First-principles data

crystal	space group	method	calculated bandgap energy [eV]	lab value
MgZnO2	P-4m2	DFT-r2SCAN	2.5	Mg0.5Zn0.5O (alloy): band gap = 4.5 eV (film, metastable solid solution)